Calculated properties

| Crystal | Space group | Case | Method | Result |
|---|---|---|---|---|
| NiPSe3 | C2/m, #12 | - | r²SCAN+rVV10 | barrier to sliding 1.27 meV/Å²; barrier to sliding, at the harder gap if there are two 1.27 meV/Å² |
| Ti8O13 | R-3 | (10-11) surface | r²SCAN | surface energy 0.95 J/m2 |
| BiGaSe | Pnma | (001) surface | HSE06, as a correction to r²SCAN+rVV10 | ionisation energy by HSE06 5.14 eV; electron affinity by HSE06 at the most stable face 4.17 eV |
| Y6GaTe3Se2 | C2/m, #12 | - | r²SCAN+rVV10 | energy of formation -1.66 eV/atom |
| chalcopyrite ZnGeP2 | I-42d, #122 | - | the study of doping limits (r²SCAN+rVV10, against HSE06's band edges) | p-type doping limit above the valence-band top -0.16 eV; n-type doping limit below the conduction-band bottom 0.24 eV |
| Sr3Zn4Ge4 | Immm, #71 | (013) slab | r²SCAN+rVV10 | surface energy 1.00 J/m2 |
| Nb8Re | I4/mmm, #139 | - | r²SCAN | bulk modulus 191 GPa |
| InAlSb2 | P-4m2, #115 | - | an optimally tuned hybrid (PBE-based, with a spin-orbit correction) | calculated excess of the least direct gap over the band gap, by the optimally tuned hybrid 0.00 eV |
| MgZnTeSe | R3m, #160 | - | r²SCAN+rVV10 | density 4.50 g/cm³; energy above competing phases 38 meV/atom; cohesive energy 3.14 eV/atom |
| RbPbBr3 | Pnma, #62 | - | r²SCAN | electronic permittivity by r2SCAN 3.82 |
| Ca3Si2O7 | P21/c | N on O's site | the study of a defect (r²SCAN, along one configuration coordinate) | width of the defect's emission band at half its height, at 300 K 0.78 eV; defect's Huang-Rhys factor 17.4 |
| Zn16RuSi15O48 | P1, #1 | - | HSE | calculated band gap 2.70 eV |
| Sc2SiSe | Cmcm, #63 | (010) slab | r²SCAN+rVV10 | work function 3.54 eV |
| alpha-cristobalite SiO2 | P41212 | plane: (0 0 1), along: 1 0 0 | r²SCAN | ideal shear strength 4.5 GPa; shear strain at the peak stress 6 % |
| NbVO4 | Pbcn, #60 | - | HSE | energy of formation -2.76 eV/atom |
| RbVN2 | I-42d | - | HSE | calculated band gap 1.43 eV |